{"compound": "Sc2Pd6Ga", "space_group": "R-3m", "method": "r²SCAN", "volume [Å3/atom]": 16.8}
{"compound": "Y5CoSb2", "space_group": "#62", "method": "r2SCAN+rVV10", "volume [Å3/atom]": 26.3}